C15 Co2Hf (100) surface (Fd-3m), outermost layer half a plane of Hf, subsurface 2 Co; r2SCAN; vacuum work function: 3.8 eV